crystal & symmetry & method & result \\
\hline
tetragonal Fr$_2$KBiH$_2$F$_4$ & I4/mmm, #139 & r²SCAN+D4 & lowest zone-centre optic mode frequency (negative when imaginary) -29.22 1/cm; ⟨ε$_∞$⟩ 2.905; directionally averaged long-wavelength refractive index 1.704; birefringence Δn (n$_e$ − n$_o$) 0.186 \\
rhombohedral TaTi$_2$N$_3$ & R32, #155 & PET-OMat-S (machine-learned potential) & shear modulus (VRH average) 190.8 GPa; Hill-averaged Young's modulus 465.6 GPa; C11 520.9 GPa; C12 128.5 GPa; C13 130.3 GPa; C33 698.5 GPa \\